Task: estimate the HSE06@PBE result for the (010) surface plane of orthorhombic HfZrO4 (HZO) [Pmmn, no. 59] (film thickness 3.6 Å).
Answer: ionization potential (IP) 7.27 eV

Task: estimate the r2SCAN result for MoGeSi [C2/m].
Answer: D(E) averaged from about 0.2 eV below to about 0.2 eV above E_F 0.091 states/eV per atom